With harmonic transition-state theory on rev-vdW-DF2, we obtain for Al(N(CH₃)₃)* → Al* + N(CH₃)₃* on the Mo(110) surface (remark: this method missed its lab check on barriers) a log10(kf/s⁻¹) at 200 °C of 3.7, a log10(kf/s⁻¹) at 300 °C of 5.3, a log10(kf/s⁻¹) at 400 °C of 6.5 and a log10 kb (s⁻¹ per site, unit coverages) at 300 °C of 7.6. With harmonic transition-state theory on rev-vdW-DF2, we obtain for the reaction Ti(CH3)Cp2* → Ti(CH3)(Cp)* + (Cp)* on Si-terminated C54-TiSi2(111) (remark: this method missed its lab check on barriers; a much lower path may exist; DFT didn't follow the whole path) a log10(kf/s⁻¹) at 200 °C of -1.4, a log10(kf/s⁻¹) at 300 °C of 1.1 and a log10(kf/s⁻¹) at 400 °C of 2.9. With harmonic transition-state theory on rev-vdW-DF2, we obtain for the reaction CH3NC(CH3)N* → CH3CNCH3* + N* on Ru/Si-terminated CsCl-type RuSi(110) (remark: this method missed its lab check on barriers) a log10(kf/s⁻¹) at 200 °C of 6.7, a log10(kf/s⁻¹) at 300 °C of 7.6, a log10(kf/s⁻¹) at 400 °C of 8.3 and a log10 kb (s⁻¹ per site, unit coverages) at 300 °C of 8.7. Calculations on H₂(ads) + Cl(ads) → HCl(ads) + H(ads) on Co/Si-terminated CoSi₂(110) with harmonic transition-state theory on optB88-vdW//rev-vdW-DF2 (remark: the same calculation in rev-vdW-DF2 missed its lab check on barriers) yield a log10 of the forward rate coefficient in s⁻¹ per surface site at 200 °C, for unit coverages of the reactants of 1.2, a log10 of the forward rate coefficient in s⁻¹ per surface site at 300 °C, for unit coverages of the reactants of 3.2, a log10 of the forward rate coefficient in s⁻¹ per surface site at 400 °C, for unit coverages of the reactants of 4.6 and a log10 kb (s⁻¹ per site, unit coverages) at 300 °C of 10.4.